Calculated properties

interstitial O at the asymmetric 61.9° grain boundary (1 -5 5)/(-7 -1 1) (Σ17) in fluorite CoSi2, site ranked 55 of 77 from the most stable by a learned potential, 0.99 solute atoms per nm²
functional: PBEsol
remark: not checked against measurements; may depend on the cell's size
E(segregated) − E(most stable site in bulk CoSi2): 0.29 eV